First-principles data

Formula & Symmetry & Functional & Remark & Energy relative to the WC type structure [meV/atom] \\
\hline
MoP & F-43m & WC & doubtful: it includes the strain energy of another functional's geometry & 1010 \\
NbN & P63mc, hexagonal & PET-MAD-S 1.6 (machine-learned potential) & - & 443.9 \\